First-principles data

transition-state theory on rev-vdW-DF2//r²SCAN+rVV10 (no better than guessing on published processes) run on W(110) (bare) against a-Si3N4 terminated by NH2 at 4.3 per nm² and NH at 4.3 per nm², initial uptake of tetraisopropoxohafnium after the inhibitor bis(dimethylamino)dimethylsilane (100 Pa; a layer with a one-molecule gap in each cell wherever it stays), gas-phase precursor at a pressure of 10 Pa (remark: this method missed its lab check on sticking probabilities; first steps on ideal surfaces, not a film's selectivity; one patch of a glass that a learned potential made; the limits are for a further step that takes 1 s or no time; the slab has a lower form; this approach missed its lab check on selectivity; uptake on W(110) may be too high) finished: lower limit of log10 of the uptake rate on W(110) over that on Si3N4 (350 °C) = -2.2, upper limit of log10 of the uptake rate on W(110) over that on Si3N4 (350 °C) = 2.9